We ran harmonic transition-state theory on r2SCAN+rVV10//rev-vdW-DF2 on the surface reaction HCO_ads → CH_ads + O_ads on single-crystal Rh(100) (remark: the same calculation in rev-vdW-DF2 missed its lab check on barriers) and found that its log10 of the rate constant of the forward reaction in s⁻¹ at 200 °C is 1.7, its log10 of the rate constant of the forward reaction in s⁻¹ at 300 °C is 3.7, its log10 of the rate constant of the forward reaction in s⁻¹ at 400 °C is 5.1 and its log10(k_rev/s⁻¹) at 300 °C, per site at unit coverages is -0.1.
When an excess Y atom dissolved in fluorosilicate glass (SiOF) at 7% F (charge +1, mean over cells) is calculated with DD-PBE0 on r2SCAN geometries (remark: not checked against measurements; the glass is a bond-switching model; a lower path may be missing; charge or spin leaves the guest in some cells; an electronic state is unsure), the migration barrier over 10 Å from the lowest-energy site is 3.08 eV.